Computed values

compound & case & functional & remark & result \\
\hline
non-crystalline SiO$_{2}$ with 4.1 surface OH groups per square nanometer & reaction O-H* + MoOCl4 → O-MoOCl3* + HCl at a full inhibitor layer of bis(dimethylamino)dimethylsilane (bound by SiMe2(NMe2)2 + H* → SiC4H12N* + C2H7N; 2.1 per nm²), A = 1.45 nm² per cell & r2SCAN+rVV10 & not checked against measurements; one patch of a glass that a learned potential made; the slab has a lower form & transition-state energy referenced to the reactants at infinite separation 0.28 eV; ΔE‡ shift of the TS level by the inhibitor (inhibited − uninhibited, best site on each) 0.72 eV; reaction energy to the adsorbed products, relative to the separated reactants 0.15 eV; reaction energy from the separated reactants to the separated products 0.07 eV \\
borophosphosilicate glass (Si$_{28}$B$_{6}$P$_{4}$O$_{75}$, B:P:Si = 3:2:14) & reaction B-O + H2O → B-OH + H-O of one molecule with one B-O bond, at one 1.36 Å bond selected for low product energy, attacked B coordinated by 3 O, leaving O by 1 B and 1 Si, B–O–Si angle 149° & rev-vdW-DF2 on r2SCAN+rVV10 geometries & barely checked against measurements; the glass is a bond-switching model; probably about 0.2 eV too low, to judge by coupled cluster on molecules & energy of the transition state with respect to the separated reactants (free molecule and glass) 0.65 eV; barrier to reaction from the molecule's energetically most favourable state beside the bond 1.15 eV \\
non-crystalline HfO$_{2}$ with 6.7 surface OH groups per square nanometer & reaction O-H* + Hf(NEtMe)4 → O-Hf(NEtMe)3* + HNEtMe (Hf(NEtMe)4 = tetrakis(ethylmethylamido)hafnium) at a full inhibitor layer of acetylacetone (enol) (bound by Hacac + OH* → C5H7O2* + H2O; 3.3 per nm²), less one molecule per cell,, A = 1.19 nm² per cell & optB88-vdW//r2SCAN+rVV10 & not checked against measurements; one patch of a glass that a learned potential made & transition-state energy referenced to the reactants at infinite separation 0.36 eV; ΔE‡ shift of the TS level by the inhibitor (inhibited − uninhibited, best site on each) 2.54 eV; reaction energy to the adsorbed products, relative to the separated reactants 0.39 eV; reaction energy from the separated reactants to the separated products 0.82 eV \\
clean (111) surface of platinum & reaction MoO2Cl2 → MoO2Cl* + Cl* at a full inhibitor layer of bis(dimethylamino)dimethylsilane (bound by SiMe2(NMe2)2 → SiC6H17N2* + ½ H2; 1.2 per nm²), less one molecule per cell,, A = 1.67 nm² per cell & optB88-vdW//r2SCAN+rVV10 & not checked against measurements & transition-state energy referenced to the reactants at infinite separation -1.44 eV; ΔE‡ shift of the TS level by the inhibitor (inhibited − uninhibited, best site on each) -0.33 eV; reaction energy to the adsorbed products, relative to the separated reactants -1.69 eV \\
non-crystalline InGaZnO$_{4}$ with 6.9 surface OH groups per square nanometer & reaction O-H* + Ru(tmm)(CO)3 → O-Ru(CO)3(tmm·H)* (Ru(tmm)(CO)3 = tricarbonyl(trimethylenemethane)ruthenium) at a full inhibitor layer of butanethiol (bound by BuSH + OH* → C4H9S* + H2O; 5.2 per nm²), less one molecule per cell,, A = 1.16 nm² per cell & HSE06-D3(BJ)//r2SCAN+rVV10 & not checked against measurements; a higher saddle may lie on the way; from a constrained structure, not a true saddle; one patch of a glass that a learned potential made; the slab has a lower form & transition-state energy referenced to the reactants at infinite separation 2.77 eV; activation energy E$_{a}$ referenced to the adsorbed state 3.26 eV; ΔE‡ shift of the TS level by the inhibitor (inhibited − uninhibited, best site on each) 2.43 eV \\
clean TiN(100) & reaction [C5H7O2]* + Mo(PhEt)2 → [C5H7O2]Mo(PhEt)* + PhEt (Mo(PhEt)2 = bis(ethylbenzene)molybdenum) at a full inhibitor layer of acetylacetone (enol) (bound by Hacac → C5H7O2* + ½ H2; 3.4 per nm²), less one molecule per cell,, A = 1.78 nm² per cell & r2SCAN+rVV10 & not checked against measurements; from a constrained structure, not a true saddle & transition-state energy referenced to the reactants at infinite separation 2.36 eV \\
hydroxylated ZrO$_{2}$(-111) in the monoclinic phase, with 4.5 bridging OH/nm² & reaction [C4H9S]* + Ru(EtCp)2 → EtCp* + [C4H9S]Ru(EtCp)* (Ru(EtCp)2 = bis(ethylcyclopentadienyl)ruthenium) at a full inhibitor layer of butanethiol (bound by BuSH + OH* → C4H9S* + H2O; 3.0 per nm²), less one molecule per cell,, A = 1.33 nm² per cell & rev-vdW-DF2//r2SCAN+rVV10 & not checked against measurements; from a constrained structure, not a true saddle & transition-state energy referenced to the reactants at infinite separation 1.19 eV; activation energy E$_{a}$ referenced to the adsorbed state 2.16 eV \\
bare Ru(0001) & reaction RuCpEt(CO)2 → C9H9O2Ru* + H* (by C-H scission; RuCpEt(CO)2 = dicarbonyl(cyclopentadienyl)(ethyl)ruthenium) at a full inhibitor layer of (dimethylamino)trimethylsilane (bound by SiMe3(NMe2) → SiC5H14N* + ½ H2; 1.9 per nm²), 1.57 nm² cell & optB88-vdW//r2SCAN+rVV10 & not checked against measurements; an unconfirmed saddle; the inhibitors move aside, over an unknown barrier & transition-state energy referenced to the reactants at infinite separation 0.36 eV; activation energy E$_{a}$ referenced to the adsorbed state 1.02 eV; ΔE‡ shift of the TS level by the inhibitor (inhibited − uninhibited, best site on each) 2.58 eV \\